DFT results

According to RPBE, a (010)-oriented surface of CuHf (Cmcm, no. 63) (remark: on (010), next to Hf) has a RPBE energy of O2 fragments coadsorbed on neighboring sites of -10.04 eV.
At the r2SCAN level, Sc7GeS5 (Cmcm) shows a magnetic moment per atom of 0.00 μB/atom.